[PET-OMat-S (machine-learned potential)] Co5Al3 in No. 156 (remark: without LO-TO splitting): highest zone-center phonon = 369 cm⁻¹